First-principles data

Task: estimate the r²SCAN result for a nanosheet of Bi2SeTe2.
Answer: valence band maximum below the vacuum level 5.58 eV

Task: estimate the r2SCAN+rVV10 result for a sheet of WS2 (two layers, turned 180°, S over W).
Answer: valence band maximum below the vacuum level 5.46 eV

Task: estimate the r²SCAN result for a nanosheet of gallium selenide.
Answer: valence band maximum below the vacuum level 6.14 eV

Q: What does PBE0@PBE give for a nanosheet of Ge2Sb2S5 (bilayer, 0° twist, S over deeper-lying S)?
A: The valence band maximum below the vacuum level is 5.87 eV.

Task: estimate the r2SCAN+D3(BJ) result for a nanosheet of Sb2Se2Te.
Answer: valence band maximum below the vacuum level 5.61 eV

Task: estimate the DFT-LDA result for a nanosheet of BiSbS3 (bilayer, 180° twist, S on top of Bi) (remark: doubtful).
Answer: valence band maximum below the vacuum level 5.96 eV

Task: estimate the HSE result for a sheet of PbSe (remark: doubtful).
Answer: valence band maximum below the vacuum level 6.96 eV

Q: What does r2SCAN+D3(BJ) give for a sheet of PbI2?
A: The valence band maximum below the vacuum level is 6.60 eV.

Q: What does optB88-vdW give for a sheet of SnBiSbTe4 (two layers, turned 180°, Te over Te) (remark: doubtful)?
A: The valence band maximum below the vacuum level is 5.29 eV.

Task: estimate the GGA-PBEsol result for a nanosheet of molybdenum ditelluride (bilayer, 180° twist, Te on top of Mo).
Answer: valence band maximum below the vacuum level 3.89 eV

Task: estimate the PBE+D3(BJ) result for a nanosheet of ZrSeTe (remark: doubtful).
Answer: valence band maximum below the vacuum level 5.45 eV

Task: estimate the HSE result for a sheet of WSSe (remark: doubtful).
Answer: valence band maximum below the vacuum level 5.42 eV

Task: estimate the HSEsol result for a nanosheet of SbGaSe2S (bilayer, parallel stacking, Se over Se) (remark: doubtful).
Answer: valence band maximum below the vacuum level 5.61 eV

Task: estimate the DFT-LDA result for a sheet of PtSe2 (two layers, parallel, Se over Pt).
Answer: valence band maximum below the vacuum level 5.34 eV

Task: estimate the HSE result for a sheet of CdCl2.
Answer: valence band maximum below the vacuum level 8.91 eV

Task: estimate the r2SCAN+rVV10 result for a nanosheet of Hf2N2IBr (remark: doubtful).
Answer: valence band maximum below the vacuum level 5.59 eV

Task: estimate the HSE06@PBE result for a nanosheet of gallium(II) sulfide (bilayer, parallel stacking, S over S).
Answer: valence band maximum below the vacuum level 6.61 eV

Task: estimate the r²SCAN result for a nanosheet of ZrSSe (bilayer, 180° twist, S on top of Zr) (remark: doubtful).
Answer: valence band maximum below the vacuum level 6.15 eV

Q: What does PBE+D3(BJ) give for a nanosheet of molybdenum diselenide (parallel bilayer, Se-on-Mo stacking) (remark: doubtful)?
A: The valence band maximum below the vacuum level is 5.05 eV.

Q: What does HSE03 give for a nanosheet of Sc2SeTe2 (remark: doubtful)?
A: The valence band maximum below the vacuum level is 5.64 eV.

Task: estimate the HSE result for a nanosheet of PtSSe (double layer, interlayer rotation 180°, Se–Se eclipsed across the interface) (remark: doubtful).
Answer: valence band maximum below the vacuum level 6.39 eV

Q: What does DFT-LDA give for a nanosheet of platinum disulfide (double layer, interlayer rotation 180°, S–S eclipsed across the interface)?
A: The valence band maximum below the vacuum level is 6.27 eV.

Q: What does r2SCAN+D4 give for a nanosheet of In2SeS (remark: doubtful)?
A: The valence band maximum below the vacuum level is 6.57 eV.

Q: What does PBE+D3(BJ) give for a nanosheet of zirconium nitride bromide (parallel bilayer, Br-on-N stacking)?
A: The valence band maximum below the vacuum level is 6.18 eV.

Task: estimate the r2SCAN+D4 result for a nanosheet of InGaTe2 (bilayer, parallel stacking, Te over Te) (remark: doubtful).
Answer: valence band maximum below the vacuum level 5.26 eV

Task: estimate the HSE result for a sheet of CdI2 (two layers, turned 180°, I over a deeper I).
Answer: valence band maximum below the vacuum level 7.15 eV

Q: What does PBE+D3(BJ) give for a sheet of BiSbSe2Te (two layers, parallel, Se over Se)?
A: The valence band maximum below the vacuum level is 5.41 eV.

Task: estimate the optB86b-vdW result for a sheet of InTe (two layers, parallel, Te over a hollow) (remark: doubtful).
Answer: valence band maximum below the vacuum level 5.14 eV

Q: What does DFT-LDA give for a nanosheet of tungsten diselenide (bilayer, 180° twist, Se on top of W)?
A: The valence band maximum below the vacuum level is 5.20 eV.

Q: What does PBE+D3(BJ) give for a nanosheet of cadmium bromide (double layer, interlayer rotation 180°, Br over a subsurface Br site)?
A: The valence band maximum below the vacuum level is 7.19 eV.

Task: estimate the DFT-LDA result for a nanosheet of InGaSSe (2L, θ = 180°, Se-over-hollow registry).
Answer: valence band maximum below the vacuum level 5.84 eV

Q: What does HSE06@PBE give for a nanosheet of WSeTe (bilayer, 180° twist, Se on top of Te) (remark: doubtful)?
A: The valence band maximum below the vacuum level is 4.19 eV.